NiRe2O8 in P-3m1, technetium atom occupying a rhenium lattice site, site fraction 1/6 | DD-RSH-CAM | calculated widest gap near the Fermi level 6.157 eV | calculated gap between filled and empty levels 6.157 eV | net spin moment of the cell 6 μB | largest spin moment on one atom 1.856 μB
Mg4AlNbO8 in F-43m | WC | calculated widest gap near the Fermi level 3.610 eV | calculated gap between filled and empty levels 3.610 eV
SnGe4S2Te3 in Cm, neutral Ge vacancy (site 1 of 4), 30-atom cell | DFT-r2SCAN | calculated widest gap near the Fermi level 0.426 eV | calculated gap between filled and empty levels 0.000 eV
Cu2HgO4 in I41/a, Zn substituting for Hg, 1 in 4 | HSEsol | calculated widest gap near the Fermi level 1.697 eV | calculated gap between filled and empty levels 1.697 eV
WO3 in P-421m, Sc substituting for W, 1 in 8 | DFT-PBEsol | calculated widest gap near the Fermi level 1.599 eV | calculated gap between filled and empty levels 0.000 eV [experimental value: undoped WO3 (phase not stated): band gap = 2.8 eV (indirect, approximate)]
scheelite-type YVO4 in I41/a, Pd substituting for V, 1 in 8 | DFT-PBEsol (remark: doubtful) | calculated widest gap near the Fermi level 0.701 eV [experimental value: undoped YVO4 (I41/amd): band gap = 3.7 eV (host lattice of activated phosphor)]
tetragonal scheelite BiVO4 in I4_1/a, rhenium atom occupying a vanadium lattice site, site fraction 1/4 | DFT-HSE06 | calculated widest gap near the Fermi level 1.597 eV | calculated gap between filled and empty levels 0.000 eV
Cd2SSe in P-4m2, Br substituting for Se, 1 in 8 | DFT-HSE06 | calculated widest gap near the Fermi level 1.599 eV | calculated gap between filled and empty levels 0.000 eV
SrTl2O2 in R-3m, lead atom occupying a thallium lattice site, site fraction 1/14 | r²SCAN+D3(BJ) | calculated widest gap near the Fermi level 2.039 eV | calculated gap between filled and empty levels 0.000 eV
CsSnTe2S in P-1, K substituting for Cs, 12.5% K | DFT-HSE06 | calculated widest gap near the Fermi level 1.565 eV | calculated gap between filled and empty levels 1.565 eV
InSiTe3 in P-31m | DFT-HSE06 | calculated widest gap near the Fermi level 0.959 eV | calculated gap between filled and empty levels 0.959 eV
B4 ZnO | DFT-HSE06 | calculated widest gap near the Fermi level 2.513 eV | calculated gap between filled and empty levels 2.513 eV [experimental value: band gap = 3.2 eV (wurtzite)]